| compound | case | functional | remark | ΔG of adsorption at 200 °C and a pressure of 10 Pa, harmonic adsorbate model [eV] | ΔG of adsorption at 300 °C and a pressure of 10 Pa, harmonic adsorbate model [eV] | ΔG of adsorption at 400 °C and a pressure of 10 Pa, harmonic adsorbate model [eV] |
|---|---|---|---|---|---|---|
| Al(N(CH3)2)3 adsorbed on Al/Cu-terminated θ-CuAl2(101) | - | r²SCAN+rVV10//rev-vdW-DF2 | the same calculation in rev-vdW-DF2 missed its lab check on binding energies | -1.21 | -0.91 | -0.61 |
| Al(CH3)3 adsorbate on D0₂₃-type ZrAl3(110), Al termination | - | r²SCAN+rVV10//rev-vdW-DF2 | the same calculation in rev-vdW-DF2 missed its lab check on binding energies; some starts fell apart, so it may be short-lived | -0.04 | 0.25 | 0.52 |
| dmbd adsorbed on Al/Ru-terminated RuAl(110) | dmbd: 2,3-dimethylbutadiene | optB88-vdW//rev-vdW-DF2 | the same calculation in rev-vdW-DF2 missed its lab check on binding energies | -0.77 | -0.48 | -0.20 |
| adsorbed CH2CCH2 on the Al/Cu-terminated (001) facet of the η2 phase of CuAl (lattice parameters a > c > b) | - | optB88-vdW//rev-vdW-DF2 | the same calculation in rev-vdW-DF2 missed its lab check on binding energies | -1.13 | -0.85 | -0.58 |
| CH3CCH adsorbed on the Al-terminated NiAl(100) surface | - | rev-vdW-DF2 | this method missed its lab check on binding energies | -1.58 | -1.31 | -1.04 |
| SiH2Br2 adsorbed on tetragonal MoSi2(110) with mixed Mo/Si termination | - | optB88-vdW//rev-vdW-DF2 | the same calculation in rev-vdW-DF2 missed its lab check on binding energies; some starts fell apart, so it may be short-lived | -0.81 | -0.56 | -0.31 |
| CH3OH(ads) on HfSi(210) (Si-term., b < c < a) | - | r²SCAN+rVV10//rev-vdW-DF2 | the same calculation in rev-vdW-DF2 missed its lab check on binding energies | -0.09 | 0.14 | 0.38 |
| Rh(hexafluoroacetylacetonate)(CO)2 fragment on Rh(100) | hfac: hexafluoroacetylacetonate | optB88-vdW//rev-vdW-DF2 | the same calculation in rev-vdW-DF2 missed its lab check on binding energies | -2.76 | -2.44 | -2.12 |
| MoH2Cp2 adsorbed on Mo(110) | - | optB88-vdW//rev-vdW-DF2 | the same calculation in rev-vdW-DF2 missed its lab check on binding energies; an adsorbate's ring lies on the surface, and has nearly left its metal; some starts fell apart, so it may be short-lived | -3.21 | -2.93 | -2.65 |
| Ni(iPr-dad)2 adsorbed on Al-terminated Ni2Al3(10-11) | iPr-dad: 1,4-diisopropyl-1,4-diazabutadiene | rev-vdW-DF2 | this method missed its lab check on binding energies | -1.02 | -0.71 | -0.40 |
| SiHCl3 on Si-terminated ZrSi2(021) (cell axes c < a < b) | - | optB88-vdW//rev-vdW-DF2 | the same calculation in rev-vdW-DF2 missed its lab check on binding energies | 0.71 | 0.95 | 1.18 |
| adsorbed NiCl2 on Ni–Si-terminated NiSi(010) (lattice constants ordered b < a < c) | - | r²SCAN+rVV10//rev-vdW-DF2 | the same calculation in rev-vdW-DF2 missed its lab check on binding energies; some starts fell apart, so it may be short-lived | -2.41 | -2.14 | -1.88 |